DFT results

At the ωB97X-D3(BJ) level, gaseous In(OH)3 (name: trihydroxoindium) shows a Hirshfeld charge on In of 0.83 e and a Hirshfeld charge per hydroxo ligand of -0.28 e.

At the r2SCAN+rVV10//rev-vdW-DF2 level, layer of N adatoms on the (110) surface of RhAl with mixed Al-Rh termination (A = 1.01 nm²) (remark: not checked against measurements) shows a mean formation energy per adsorbate at 1.0 per nm², against N2(g) of -0.06 eV and a mean formation energy per adsorbate at 4.0 per nm², against N2(g) of -0.05 eV.

According to ωB97M-V/SMD//B3LYP-D4, the aqueous cleavage of the Hf-O bond of HfF3-OSi(OH)3 (a cluster model of a silicate of Hf) by H2O2 (keeping its O-O bond) (3 further explicit waters, etchant at 1 mol/L, a path on which the metal first binds the new group) (remark: this method missed its lab check; includes the metal's uptake of water; the metal may hold too few waters; forms with a further bridge, which can be much lower, were left out) has an electronic energy of the post-reactive complex measured from the reactants at infinite separation of -138.1 kJ/mol.

At the RPBE//rev-vdW-DF2 level, atomic Sc adsorbed on Al/Sc-terminated Al3Sc(111) precovered with 13.8 Al per nm² (A = 1.16 nm²) (remark: the same calculation in rev-vdW-DF2 missed its lab check on clean surfaces) shows an E_f vs. bulk Sc of 0.74 eV and a weakening of adsorption relative to the clean surface (positive if weaker) of 0.33 eV.

According to HSE06 on r2SCAN geometries, an O atom (neighbours Zn at 1.98 Å (which has 5 O), In at 2.19 Å (4 O), In at 2.23 Å (6 O), In at 2.29 Å (5 O); 3.08 Å from the defect) at an O vacancy (charge +1; the missing O was bonded to 2 In and 2 Zn; nearest metals Zn at 2.0 Å, In at 2.0 Å, In at 2.1 Å, Zn at 2.2 Å and Zn at 3.1 Å) in In-Ga-Zn oxide (amorphous, 5:1:6 metal atomic ratio) (remark: a learned potential made the glass; it may ionize in a larger cell; this form is never the stable one in HSE06) has a spin-up minus spin-down s-electron count in the atomic PAW sphere of 0.008 electrons and a p-electron spin moment of the atom within its PAW sphere of 0.067 electrons.

At the r²SCAN level, Ru at the bcc Mo Σ5 (310)[001] symmetric tilt GB (most stable solute configuration, Γ = 1/0.78 atoms/nm²) shows a d_min(Ru-Mo) at the Ru solute of 2.50 Å, a Bader charge of the ruthenium solute of -0.82 e and a V_Vor(Ru solute) of 16.1 Å3.

At the transition-state theory on optB88-vdW//r2SCAN+rVV10 level, the reaction hexyne → C6H9* + H* (by C-H scission; hexyne = 3-hexyne) on bare (001) face of TiSi2 in the C54 structure (Strukturbericht notation) (1.57 nm² slab cell, gas phase at 10 Pa) (remark: r2SCAN+rVV10 missed its lab check on sticking probabilities; assumes that the H is carried off; the adsorbed molecule has a nearly broken bond; the slab has a lower form) shows a lg(r_net / s⁻¹) per site, competing pathways excluded, T = 150 °C of 4.4, a lg(r_net / s⁻¹) per site, competing pathways excluded, T = 250 °C of 4.4, a lg(r_net / s⁻¹) per site, competing pathways excluded, T = 350 °C of 4.4 and a lg(r_net / s⁻¹) per site, competing pathways excluded, T = 450 °C of 4.3.

At the r²SCAN level, an N DB (two Si backbonds) + H near the Si2N2O/Si(001) interface (a-Si2N2O side of interface 1, d = 4.6 Å) (remark: one site in one model; this method missed its lab check) shows a nitrogen-hydrogen bond length, charge state 0 of 1.022 Å, a harmonic N–H stretching wavenumber in charge state 0 of 3432 cm⁻¹, a fundamental N-H stretch frequency (anharmonic), charge state 0 of 3288 cm⁻¹, a harmonic N–D stretching frequency, charge state 0 of 2507 cm⁻¹ and a N-D local vibrational mode (LVM) frequency with anharmonic correction, charge state 0 of 2430 cm⁻¹.

According to ωB97X-D3(BJ), the reactant complex of the gas-phase ligand exchange Rh(C2H4)2Cp + AlH3 → RhH(C2H4)2 + AlH2Cp (singlet) has an Al–C separation for the bond created by the reaction of 2.93 Å and an Al-C MBO (bond formed on reaction) of 0.07.

At the B2GP-PLYP-D3(BJ)//ωB97X-D3(BJ) level, gaseous Ge(allyl)Me3 (name: (allyl)trimethylgermane) (remark: not checked against measurements) shows a vertical IE of 8.72 eV and an adiabatic ionization energy (AIE) of 7.95 eV.

According to transition-state theory on r2SCAN+rVV10, a single W adatom on the Cu(111) surface alloy with 25 at.% Zn in the outermost layer (remark: not checked against measurements; the added element's arrangement is assumed) has an adatom hop rate per path along the easy diffusion direction at 25 °C of 7.7e+07 s⁻¹, an adatom hop rate per path along the easy diffusion direction at 100 °C of 5.4e+08 s⁻¹, an adatom hop rate per path along the easy diffusion direction at 250 °C of 5.1e+09 s⁻¹ and an adatom hop rate per path along the easy diffusion direction at 400 °C of 1.7e+10 s⁻¹.

At the PBEsol (partly with r2SCAN force constants) + T-matrix and Boltzmann transport level, Ta at an interstitial site (Ta(i)) in c-BAs (charge state +1, free-carrier scattering neglected) (remark: the same calculation in r2SCAN missed its lab check on dopants that give free carriers; from a small supercell, whose images affect the defect strongly) shows a concentration of defects at which the phonon thermal conductivity at 300 K falls by 10% of 2.3e+17 cm^-3 and a concentration of defects at which the phonon thermal conductivity at 300 K falls by 50% of 2.3e+18 cm^-3.